First-principles data

HSE06 hybrid DFT predicts that Mo substituting for Pt in PtIn2 [Fm-3m] (1 in 8) (remark: doubtful) has a density of states within about 0.4 eV of the Fermi energy of 0.336 states/eV per atom.